compound, space group, system, method, result
SiSbI, P3m1, -, WC, average DOS within approximately ±0.2 eV of the Fermi level 0.469 states/eV per atom; average band velocity magnitude at EF 5.642 10⁵ m/s
Mo2Cr, P-3m1, -, DFT (PBEsol), average DOS within approximately ±0.2 eV of the Fermi level 0.964 states/eV per atom
LuTiSi, P4/nmm, -, PBEsol+U, average DOS within approximately ±0.2 eV of the Fermi level 0.899 states/eV per atom
MnP-type nickel monosilicide, -, -1% axial strain in the [010] direction, MS2, average DOS within approximately ±0.2 eV of the Fermi level 0.251 states/eV per atom
Hf4ZrC2N3, Imm2, (001) plane strained biaxially by -1.5%, RPBE, average DOS within approximately ±0.2 eV of the Fermi level 0.233 states/eV per atom
HfZrTiN3, P3m1, -, DFT (PBE), average DOS within approximately ±0.2 eV of the Fermi level 0.343 states/eV per atom
V4HfCN4, R3m, -, r2SCAN meta-GGA, average DOS within approximately ±0.2 eV of the Fermi level 0.652 states/eV per atom
indium(III) telluride (In2Te3), -, "sheet, biaxial strain ε∥ = +0.75%", WC, average DOS within approximately ±0.2 eV of the Fermi level 0.396 states/eV per atom